First-principles data

At the HSEsol level, the (0001) surface of V4Cr2Mn3 (P-3m1) (14.9 Å film) shows a calculated band gap of 0.00 eV. At the rVV10 level, BiSbSe2Te (P21/m) shows an atomic volume of 31.1 Å3/atom. According to r2SCAN, the (110) surface of Co2Pt2Cu (Imm2) (6.4 Å film) has a calculated band gap of 0.00 eV. According to PBEsol, Cl substituting for Br (next to 3 Na and 3 Sn) in a sheet of NaSnBr3 (1 in 12) has a calculated largest eigenvalue gap in the neighborhood of the Fermi level of 2.256 eV and a calculated E_LUMO − E_HOMO of 2.256 eV.